Formula; Symmetry; Case; Method; Remark; ΔEf [eV]
CaCu7O12; Im-3; neutral Cu vacancy (6-fold site), 40-atom cell, from the pure elements; SOGGA; doubtful: it includes the strain energy of another functional's geometry; 4.2
AuSn3Sr3; P-1; neutral V_Sr defect (7-fold site), 28 atoms per supercell, pure elements as reference; DFT-PBEsol; -; 2.6